DFT results

r²SCAN-D4/SMD//B3LYP-D4 run on the aqueous oxidation of the Ge-Ge bond of Ge(SiH3)2(OH)-GeH3 (a cluster model of SiGe) by H2O2, 3 further explicit waters, etchant at 1 mol/L, one-step oxidation (remark: this method missed its lab check) finished: Gibbs energy of the transition state relative to the separated reactants (2 Ge-O bonds form, Ge-Ge breaks and O-O breaks, 25 °C) = 112.9 kJ/mol